{"compound": "TiIrRhIn", "space_group": "I-4m2", "system": "Mg substituting for In, 1 in 8", "method": "r2SCAN+SOC", "D(E) averaged from about 0.4 eV below to about 0.4 eV above EF [states/eV per atom]": 0.310}
{"compound": "NiPt", "system": "(001) thin film, ca. 8 Å thick, outermost nickel exchanged for iron", "method": "DFT (PBEsol)", "avg. NN distance rNN [Å]": 2.607, "distance between the outermost atomic planes [Å]": 5.701, "shortest interatomic distance between a substituted site and the remainder of the film [Å]": 2.607}
{"compound": "Ca4Al3Si", "space_group": "Pmm2", "system": "As substituting for Si, 1 in 4", "method": "DFT (PBEsol)", "D(E) averaged from about 0.4 eV below to about 0.4 eV above EF [states/eV per atom]": 0.591}
{"compound": "BaMnP2Se8", "space_group": "P-3, #147", "method": "hybrid DFT (HSE06)", "remark": "doubtful: the gap is so narrow that the bands may be crossed or inverted", "theoretical band gap [eV]": 0.12}
{"compound": "In3Bi3Te2Se4", "space_group": "P1, #1", "method": "DFT (r2SCAN)", "mh* (harmonic average over directions) [mₑ]": 0.421, "G_Hill [GPa]": 8.83, "isotropic Young's modulus in the Voigt–Reuss–Hill (VRH) scheme [GPa]": 23.23, "ω_max(Γ) of the simulation cell [cm-1]": 153.5, "E_mix (ref. InBiTe2 and InBiSe2, both R3m) [meV atom⁻¹]": 7.740, "Poisson's ratio (Hill)": 0.316}
{"compound": "In3Al2Sb5", "space_group": "R3m", "system": "(11-20) surface, 4.5 Å film", "method": "WC", "electron affinity (EA) [eV]": 3.56}
{"compound": "Mo3SiGe5", "space_group": "C2", "method": "DFT (r2SCAN)", "volumetric mass density [g/cm³]": 8.493, "avg. NN distance rNN [Å]": 2.614, "length of lattice vector a [Å]": 4.765, "unit-cell parameter b [Å]": 8.273, "cell length c [Å]": 6.736, "conventional-cell β [°]": 90.21}
{"compound": "Ta5Mo2", "system": "(001) thin film, film thickness ~14 Å, {310}-oriented with respect to the parent cubic axes", "method": "hybrid DFT (HSE06)", "D(E) averaged from about 0.2 eV below to about 0.2 eV above EF [states/eV per atom]": 0.637}
{"compound": "TaPd2Cu", "space_group": "P4/mmm, #123", "method": "DFT (PBEsol)", "atomic volume [Å³/atom]": 14.4}
{"compound": "inverse Heusler Mn2CoGe", "system": "(110) surface, 6.0 Å thick film", "method": "DFT (r2SCAN)", "remark": "doubtful: the run may have ended in a false, metastable or unconverged electronic or spin state", "net magnetization [μB per atom]": 2.05}
{"compound": "KGdPdO3", "space_group": "C2/m, #12", "system": "(100) surface, 6.3 Å thick film", "method": "DFT (PBEsol)", "electron affinity (EA) [eV]": 2.68}
{"compound": "Na4InBr5", "space_group": "I4/m, #87", "system": "(001) surface, 12.2 Å thick film", "method": "N12", "electron affinity (EA) [eV]": 1.55}